Calculations on the Cl₄Cs₂O₂Pu(001) surface [C2/m] (17.7 Å thick) with PBEsol yield a γ_surf of 0.06 J m-2.
With TM, we obtain for the Pb₄S₂Se₃Sn(010) surface [Cm] (8.5 Å thick) (remark: doubtful: it includes the strain energy of another functional's geometry) a γ_surf of 0.37 J m-2.